single H2O molecule + free-standing monolayer h-BN with a 4-atom pore (an N and its three first neighbours missing) and 6 rim atoms each terminated by one H (at the transition state for passing through) was studied in r2SCAN+rVV10, where its shortest distance from the molecule's O to the sheet's H equals 1.86 Å, its shortest distance from the molecule's H to the sheet's B equals 2.24 Å, its longest O-H bond length in the molecule equals 0.975 Å, its widening of the opening (mean in-plane move of the nearest H atoms away from the guest) equals 0.04 Å, its widening of the opening (mean in-plane move of the nearest N atoms away from the guest) equals 0.00 Å and its widening of the opening (mean in-plane move of the nearest B atoms away from the guest) equals 0.07 Å.